First-principles data

| Crystal | Space group | Theory | Remark | Formation energy [eV per atom] | lab value |
|---|---|---|---|---|---|
| Bi7PS12 | Pm | rev-vdW-DF2 | - | -0.43 | - |
| Sn5GaMg4 | P4/mmm, No. 123 | PET-OMAD-S (machine-learned potential) | - | -0.12 | - |
| Mg2PbSeTe2 | P3m1, No. 156 | DFT (PBEsol) | - | -0.65 | - |
| HgCdMg4S6 | P2/m, No. 10 | SCAN | - | -1.21 | - |
| Cu3P (copper(I) phosphide) | Pm-3m, No. 221 | DFT (PBEsol) | - | 0.35 | Cu3P (P63cm): formation enthalpy -152.3 kJ/mol (298 K) |
| H8N2ClF | F-43m | DFT (PBEsol) | - | -0.80 | - |
| C2Cl4N3P | Cmcm, No. 63 | r2SCAN+D4 | doubtful: it includes the strain energy of another functional's geometry | -0.32 | - |
| Y2AsSb | R-3m, No. 166 | DFT (PBEsol) | - | -1.38 | - |
| Na2AgTlF6 | R3 | TPSS | doubtful: it includes the strain energy of another functional's geometry | -2.01 | - |
| Ti8N | P42/mnm, No. 136 | DFT (r2SCAN) | - | -0.40 | - |
| KScS2 | C2 | DFT (r2SCAN) | - | -1.79 | - |
| Hg2Be4S3Se3 | P3m1 | MACE-MPA-0+D3(BJ) (machine-learned potential) | - | -0.60 | - |